KPtP (P63/mmc) was studied in r2SCAN meta-GGA, where its E_f equals -0.62 eV per atom.

Pb2Cu2Te3 (Pnma) was studied in r²SCAN+rVV10, where its E_f equals -0.21 eV per atom.

SiAsH (P21/m) was studied in HSE06+D3, where its E_f equals 0.03 eV per atom.

In experiments on NaNH2 (Fddd), the formation enthalpy is -123.8 kJ/mol, or -0.3208 eV/atom (298.15 K). Within r2SCAN meta-GGA, orthorhombic NaNH₂ is found to have an E_f of -0.41 eV per atom.

L21 Mn2CrAl (Fm-3m) was studied in DFT (PBE), where its E_f equals -0.14 eV per atom.

WO₂Br (#44) was studied in r2SCAN meta-GGA, where its E_f equals -1.68 eV per atom.

Within r2SCAN meta-GGA, ThGeSb (#129) is found to have an E_f of -0.65 eV per atom.

Within r2SCAN meta-GGA, NaMo₆Se₆S₂ (#148) is found to have an E_f of -0.76 eV per atom.

Within r²SCAN+rVV10, KCu2S2 (P-3m1) is found to have an E_f of -0.67 eV per atom.

Within r2SCAN meta-GGA, Li2Th3Si3H (P-62m) is found to have an E_f of -0.49 eV per atom.

Within r²SCAN+rVV10, RbTlTeO₃ (#14) is found to have an E_f of -1.32 eV per atom.

Within DFT-LDA, K₂CaSiO₄ (#82) is found to have an E_f of -2.77 eV per atom.

CsPdCl₃ (#221) was studied in r²SCAN+rVV10, where its E_f equals -1.43 eV per atom.

La₃ThO (#221) (NSP calculation) was studied in r2SCAN meta-GGA, where its E_f equals -1.18 eV per atom.

Within HSE06 hybrid DFT, SrZn₃O₄ (#121) is found to have an E_f of -1.76 eV per atom.

Within r2SCAN meta-GGA, YBO3 (R-3c) is found to have an E_f of -3.35 eV per atom.